Formula & Case & Functional & Remark & Result \\
\hline
4H-SiC & fluorine incorporated on the carbon sublattice (F$_\text{C}$), on the quasi-cubic site of C, net spin 1 μB at charge 0 and 0 μB at charge -1, in a metastable form at charge -1 & r²SCAN & one charge would lose its carrier to a band; such energies were too low in their lab check & vertical photoionization energy (electron release from charge -1) 0.38 eV; vertical emission energy if radiative (hole capture at charge -1) 2.22 eV \\
bare α-Al2O3(0001) & ordered monolayer of the sulfonic acid C12H26O3S (R-SO3H → RSO3* + H*, R = dodecyl, H* on a surface anion), 5.11 molecules per nm², 1 per cell & r²SCAN+rVV10 on rev-vdW-DF2 geometries & not checked against measurements & reaction energy per molecule (from the uncoated surface and the gas, negative if favourable) -3.52 eV \\
gaseous TiF4(NMe3) & name: tetrafluoro(trimethylamine)titanium & binary-encounter-Bethe (BEB) theory on Hartree-Fock orbitals with an ωB97M-V threshold & not checked against measurements; Hartree-Fock's electronic state may differ from DFT's & total electron-impact ionization cross section at 12 eV 0.126 Å²; total electron-impact ionization cross section at 15 eV 0.433 Å²; total electron-impact ionization cross section at 20 eV 2.56 Å²; total electron-impact ionization cross section at 30 eV 7.68 Å²; total electron-impact ionization cross section at 50 eV 13.0 Å²; total electron-impact ionization cross section at 70 eV 14.9 Å² \\
amorphous InGaZnO4 of low density (5.24 g/cm³) & Zn atom (bonded to 4 O; 2.19 Å from the defect) at an O vacancy holding two H (charge +2; as one H on metal and a hydroxyl; the missing O was bonded to 2 In and 2 Zn; nearest metals In at 2.0 Å, In at 2.2 Å, Zn at 2.2 Å, Zn at 2.3 Å and Ga at 3.4 Å) & LAK on r²SCAN geometries & such values missed their lab check; a learned potential made the glass & quadrupole coupling C_Q of ⁶⁷Zn 35.7 MHz \\